First-principles data

zirconium tantalum carbide ZrTa<sub>3</sub>C<sub>4</sub> in Pmmm, neutral V<sub>Ta</sub> defect (site 2 of 2), supercell of 32 atoms by HSE06 -> density of electronic states g(E) within roughly 0.4 eV on either side of the Fermi level 0.196 states/eV per atom
indium gallium aluminum arsenide InGa<sub>2</sub>Al<sub>3</sub>As<sub>6</sub> in R3, Ge<sub>As</sub> defect (site 3 of 4), 1-in-24 replacement by HSE06 -> theoretical maximum gap around the Fermi energy 1.432 eV, theoretical occupied-unoccupied gap 0.000 eV